| formula | functional | result |
|---|---|---|
| ThS2 (011) on AlAs (110) | r2SCAN+rVV10 | work of separation 1.06 J/m^2; d_min (film–substrate) 2.32 Å; interface dipole Δ -0.544 eV |
| CaZn2P2 (0001) on ScAlN2 (010) [wurtzite (10-10)] | r2SCAN+rVV10 | work of separation 1.84 J/m^2; d_min (film–substrate) 1.93 Å; interface dipole Δ 1.82 eV |
| TiC (100) on CoAl (110) | r2SCAN+rVV10 | work of separation 2.80 J/m^2; d_min (film–substrate) 2.06 Å; work function of the film minus that of the substrate -0.404 eV |
| Pd(111) on CaMoO4(001) (scheelite structure) | r2SCAN+rVV10 | interfacial distance 1.83 Å |